First-principles data

monoclinic lithium cerium tetraphosphate (C2/c)
functional: r²SCAN+U
magnetic moment per atom: 0.06 μB/atom

Sc3Ti2Zn3 (Immm)
functional: r²SCAN
magnetic moment per atom: 0.00 μB/atom

Ba2MnPuO6 (Fm-3m)
functional: r²SCAN+U
magnetic moment per atom: 0.00 μB/atom

triclinic PaPu₄S₅ (P1̄)
functional: r²SCAN
magnetic moment per atom: 0.00 μB/atom